Compound	Case	Theory	Expectation value of S² (0.35 Å apart)	Expectation value of S² (0.4 Å apart)	Expectation value of S² (0.45 Å apart)	Expectation value of S² (0.5 Å apart)	Expectation value of S² (0.6 Å apart)	Expectation value of S² (0.7 Å apart)
single gas-phase pair of neutral Fe and Hg atoms	different orbitals for different spins, lowest state found	scalar-relativistic r2SCAN	0.00	0.00	0.00	0.34	0.00	0.00